At the HSE06 level, Al2Zn3S5Se in R3, no. 146 (ε_biax = +3% in the (0001) plane, all other strains zero) shows a calculated band gap of 3.10 eV.

According to MVS, Ge6PbTe8 in R-3, no. 148 has a calculated band gap of 0.00 eV.